[r2SCAN+D3(BJ)] selenious anhydride (SeO2) (space group P42/mbc, #135), -2% biaxial strain parallel to (001): strain energy E_s = 2.437 meV/atom, average in-plane stress (σ_xx + σ_yy)/2 (tensile > 0) = -1.404 GPa